Simulation summary

PBEsol gives a single Co adatom on Cl-covered Rh(111) (θ_Cl = 0.25 ML) (remark: the same calculation in r2SCAN+rVV10 missed its lab check on metal adatoms; the added element's arrangement is assumed) an energy of adsorption from the free atom (negative for stable adsorption) of -4.556 eV. RPBE gives Ga_1 on Ru(10-10) (remark: the same calculation in r2SCAN+rVV10 missed its lab check on metal adatoms; the program warned about an electronic state; the slab's magnetism may be an artefact) an energy of adsorption from the free atom (negative for stable adsorption) of -3.525 eV. r2SCAN+rVV10 gives a single Zr adatom on W(100) (remark: this method missed its lab check on metal adatoms; the program warned about an electronic state; the slab's magnetism may be an artefact) an energy of adsorption from the free atom (negative for stable adsorption) of -6.783 eV. PBEsol gives an individual platinum atom adsorbed on the (100) surface of copper under an equibiaxial compressive strain of 1.5% (remark: the same calculation in r2SCAN+rVV10 missed its lab check on metal adatoms) an energy of adsorption from the free atom (negative for stable adsorption) of -5.560 eV. r2SCAN+rVV10 gives an individual tungsten atom adsorbed on the (111) surface of aluminum under an equibiaxial compressive strain of 3% (remark: this method missed its lab check on metal adatoms; a lower site may have been missed; the adatom is metastable, as it's lower once it enters or rearranges the surface) an energy of adsorption from the free atom (negative for stable adsorption) of -4.013 eV. PBEsol gives Ru/1T-PtSe2 monolayer (single adatom) (remark: the same calculation in r2SCAN+rVV10 missed its lab check on metal adatoms) an energy of adsorption from the free atom (negative for stable adsorption) of -3.969 eV. rev-vdW-DF2 gives a single Ti adatom on monolayer h-BN under 1.5% of biaxial tension (remark: the same calculation in r2SCAN+rVV10 missed its lab check on metal adatoms; a closer site of lower spin may have been missed) an energy of adsorption from the free atom (negative for stable adsorption) of -1.003 eV. RPBE predicts that a single Mo adatom on 3% biaxially tensile-strained Au(111) (remark: the same calculation in r2SCAN+rVV10 missed its lab check on metal adatoms; a lower site may have been missed; the adatom is metastable, as it's lower once it enters or rearranges the surface; functionals disagree on its spin) has an energy of adsorption from the free atom (negative for stable adsorption) of -2.822 eV.